Calculated properties

r2SCAN molecular dynamics gives a recoiling O atom in InGaZnO4 (layered, Ga/Zn-ordered structure, axes b < a < c, bonded to 3 In and 1 Zn, 182-atom cell at 0 K, kicked along [0.54 -0.85 1], 38° from pointing at a bonded neighbour, on a line that passes 0.7 Å from the O atom 4.7 Å ahead, one trajectory after a recoil of 18.8 eV) (remark: may be off, as a trajectory didn't conserve energy well) a primary knock-on atom (PKA) kinetic energy Ek at a simulation time of 28.63 fs of 4.71 eV, a primary knock-on atom (PKA) kinetic energy Ek at a simulation time of 41.47 fs of 1.23 eV, a primary knock-on atom (PKA) kinetic energy Ek at a simulation time of 63.05 fs of 0.39 eV, a primary knock-on atom (PKA) kinetic energy Ek at a simulation time of 94.76 fs of 0.13 eV, a primary knock-on atom (PKA) kinetic energy Ek at a simulation time of 138.74 fs of 0.03 eV and a primary knock-on atom (PKA) kinetic energy Ek at a simulation time of 209.11 fs of 0.18 eV.